compound, symmetry, case, method, surface energy [J/m²]
Ni2SiO4, Fd-3m, (310) surface, r2SCAN+U, 1.91
Cu2CdIn2Se5(20-1) surface, Cm, -, r2SCAN+rVV10, 0.61
Tb3GaO6(110) surface, Cmc21, -, r²SCAN, 1.14
Ca3AuSn3(101) surface, Imm2, -, r²SCAN, 0.76
Lu2Pd2Sn(100) surface, P4/mbm, -, r²SCAN, 1.36
Hf2TiN2, C2/m, (20-1) surface, r²SCAN, 1.78
Cu2SnTeS2(310) surface, Cmc21, -, r²SCAN, 0.32
Ca3Al2O6 (tricalcium aluminate), R3, (10-11)-oriented surface, r2SCAN+rVV10, 1.34